{"compound": "SrCuSbTe3", "space_group": "P21/m", "method": "r2SCAN+rVV10", "effective hole mass parallel to b [mₑ]": 0.28, "hole effective mass at 10° from the normal to the ab plane [mₑ]": 22, "m_h at 10° to [100] [mₑ]": 35}
{"compound": "triclinic Fe2InBr6Cl2", "space_group": "P1", "method": "r2SCAN+U+rVV10", "hole effective mass along a [mₑ]": 2.2}